{"formula": "B1 Ga2 N4 Sc1", "sg": "P-6m2, #187", "xc": "rev-vdW-DF2", "enthalpy of formation [eV atom⁻¹]": 0.0}
{"formula": "Nb1 S4 W1", "sg": "P-6m2, #187", "xc": "PBE+D3(BJ)", "electronic DOS in a window of about ±0.2 eV centered on the Fermi energy [states/eV per atom]": 0.422}
{"formula": "cubic aluminium antimonide", "xc": "DFT-PBE", "remark": "doubtful", "static k value": 13, "experiment": "static permittivity 11 (300 K)"}
{"formula": "ordered Mo0.5W0.5Te2", "case": "nanosheet, biaxially strained in plane by +1.5%", "xc": "optB88-vdW", "remark": "without LO-TO splitting", "ω_max(Γ) [1/cm]": 267}